MACE-MPA-0 (machine-learned potential) run on Pb2SnZnTe4 [#6] (remark: without LO-TO splitting) finished: highest zone-center phonon frequency = 174 cm-1
BLYP run on Sr2Sc2O5 [#123] (remark: without LO-TO splitting) finished: highest zone-center phonon frequency = 733 cm-1
PBEsol run on CaPd2Pt2Ag [Imm2] (remark: without LO-TO splitting) finished: highest zone-center phonon frequency = 282 cm-1
GFN1-xTB (tight binding) run on SnGeSi6 [#8] (remark: without LO-TO splitting) finished: highest zone-center phonon frequency = 447 cm-1
r2SCAN run on Ga4BP4Sb [#160], at 3 GPa (remark: without LO-TO splitting) finished: highest zone-center phonon frequency = 576 cm-1
PBEsol run on W3Mo5 [#123], on the lattice of W3Cr5 (remark: without LO-TO splitting) finished: highest zone-center phonon frequency = 321 cm-1
PBEsol run on Ru2ZnP [#123] (remark: without LO-TO splitting) finished: highest zone-center phonon frequency = 341 cm-1
PBEsol+D3(BJ) run on Ba3SSe2 [#71] (remark: without LO-TO splitting) finished: highest zone-center phonon frequency = 190 cm-1